Q: What does hybrid DFT (HSE06) give for a neutral Ni vacancy (VNi) (site 3 of 3) in La2Ni4GaSi3 (space group No. 115) (relative to the pure elements, supercell of 30 atoms) (remark: doubtful: it includes the strain energy of another functional's geometry)?
A: The defect formation enthalpy ΔH_f is 1.37 eV.

Task: estimate the MACE-MPA-0 (machine-learned potential) result for a neutral O vacancy (VO) in Ti3IrO (space group No. 140) (relative to the pure elements, supercell of 30 atoms).
Answer: defect formation enthalpy ΔH_f 6.31 eV

Q: What does DFT (r2SCAN) give for a neutral Ge antisite on the Si site (GeSi) (site 1 of 5) in Sn2Si5Ge7 (space group No. 1) (relative to the pure elements, supercell of 28 atoms)?
A: The defect formation enthalpy ΔH_f is -0.04 eV.

Task: estimate the r2SCAN-L result for a neutral Cr vacancy (VCr) in Nb2Cr3Si (space group No. 166) (relative to the pure elements, supercell of 24 atoms).
Answer: defect formation enthalpy ΔH_f 2.73 eV

Task: estimate the PET-OMat-S (machine-learned potential) result for a neutral P antisite on the Al site (PAl) (6-fold site) in Ba5Al5P (space group No. 187) (relative to the pure elements, supercell of 44 atoms).
Answer: defect formation enthalpy ΔH_f -0.40 eV

Q: What does optB88-vdW give for a neutral H vacancy (VH) (site 1 of 5) in Engel's salt (KMgH9C2O10) (relative to the pure elements, supercell of 46 atoms)?
A: The defect formation enthalpy ΔH_f is 2.59 eV.

Q: What does r2SCAN+SOC give for a neutral In antisite on the P site (InP) (site 1 of 7) in In7GaP7Sb (space group No. 8) (relative to the pure elements, supercell of 32 atoms) (remark: doubtful: it includes the strain energy of another functional's geometry)?
A: The defect formation enthalpy ΔH_f is 2.28 eV.

Task: estimate the r2SCAN+SOC result for neutral Li in an interstitial position (Li_i) in Ag3As2O8 (space group No. 2) (relative to the pure elements, supercell of 26 atoms) (remark: doubtful: it includes the strain energy of another functional's geometry).
Answer: defect formation enthalpy ΔH_f -3.88 eV

Task: estimate the DFT (r2SCAN) result for a neutral Ni vacancy (site 1 of 3) in Ni7B3 (space group P63mc) (40-atom cell, B-rich).
Answer: defect formation enthalpy ΔH_f 1.39 eV

Task: estimate the r2SCAN+SOC result for a neutral Cu antisite on the Pt site (CuPt) in PtCu2Al (space group No. 12) (relative to the pure elements, supercell of 36 atoms) (remark: doubtful: it includes the strain energy of another functional's geometry).
Answer: defect formation enthalpy ΔH_f 1.11 eV

Task: estimate the rev-vdW-DF2 result for a neutral Sc-on-Nb antisite in ScNbSi (space group I4/mmm) (30-atom cell, from the pure elements) (remark: doubtful: it includes the strain energy of another functional's geometry).
Answer: defect formation enthalpy ΔH_f -0.01 eV

Q: What does DFT-LDA give for a neutral Ag vacancy (site 1 of 5) in Ag14InSn (space group P4/mmm) (32-atom cell, from the pure elements) (remark: doubtful: it includes the strain energy of another functional's geometry)?
A: The defect formation enthalpy ΔH_f is 1.46 eV.

Task: estimate the DFT (PBEsol) result for a neutral O vacancy (VO) (3-fold site) in grattarolaite (Fe3PO7) (space group No. 160) (relative to the pure elements, supercell of 33 atoms) (remark: not the ground state).
Answer: defect formation enthalpy ΔH_f 2.65 eV

Task: estimate the SevenNet-0 (machine-learned potential) result for a neutral Cu antisite on the Ti site (CuTi) (next to 8 Ru) in Ti3Ru2Cu (space group No. 123) (relative to the pure elements, supercell of 24 atoms).
Answer: defect formation enthalpy ΔH_f 1.51 eV

Task: estimate the mBEEF result for a neutral Sb vacancy (VSb) in Au4InBiSb2 (space group No. 139) (relative to the pure elements, supercell of 32 atoms) (remark: doubtful: it includes the strain energy of another functional's geometry).
Answer: defect formation enthalpy ΔH_f 1.60 eV

Task: estimate the MACE-MPA-0 (machine-learned potential) result for a neutral Rh vacancy (VRh) in Rb2LiRhH6 (space group No. 164) (relative to the pure elements, supercell of 60 atoms).
Answer: defect formation enthalpy ΔH_f 5.57 eV

Q: What does r2SCAN+SOC give for a neutral Si vacancy (VSi) (site 3 of 6) in SnSi6CGe6 (space group No. 1) (relative to the pure elements, supercell of 28 atoms) (remark: doubtful: it includes the strain energy of another functional's geometry)?
A: The defect formation enthalpy ΔH_f is 1.40 eV.

Q: What does DFT (PBEsol) give for a neutral Cu antisite on the Pd site (CuPd) (site 2 of 7) in Pd14CuBi (space group No. 38) (relative to the pure elements, supercell of 32 atoms)?
A: The defect formation enthalpy ΔH_f is -0.26 eV.

Q: What does DFT (r2SCAN) give for a neutral Sn vacancy (VSn) (site 1 of 3) in Sn3Ge13 (space group No. 8) (Sn-rich case, periodic cell with 48 atoms)?
A: The defect formation enthalpy ΔH_f is 0.00 eV.

Q: What does hybrid DFT (HSE06) give for neutral Li in an interstitial position (Li_i) in Ga3Al5N7As (space group No. 8) (relative to the pure elements, supercell of 32 atoms) (remark: doubtful: it includes the strain energy of another functional's geometry)?
A: The defect formation enthalpy ΔH_f is 1.95 eV.

Task: estimate the DFT (PBEsol) result for a neutral Zr vacancy (VZr) in ZrCo4Au (space group No. 216) (relative to the pure elements, supercell of 24 atoms).
Answer: defect formation enthalpy ΔH_f 4.88 eV

Task: estimate the hybrid DFT (HSE06) result for neutral N in an interstitial position (N_i) in HgSb2 (space group No. 164) (Sb-rich case, periodic cell with 27 atoms) (remark: doubtful: it includes the strain energy of another functional's geometry).
Answer: defect formation enthalpy ΔH_f 2.11 eV

Task: estimate the DFT (PBEsol) result for a neutral Zn antisite on the Si site (ZnSi) (site 1 of 3) in La2Rh3ZnSi4 (space group No. 115) (relative to the pure elements, supercell of 40 atoms).
Answer: defect formation enthalpy ΔH_f 1.27 eV

Task: estimate the DFT-LDA result for a neutral Ge-on-Al antisite in La3AgAl3Ge2 (space group P31m) (27-atom cell, from the pure elements) (remark: doubtful: it includes the strain energy of another functional's geometry).
Answer: defect formation enthalpy ΔH_f -0.06 eV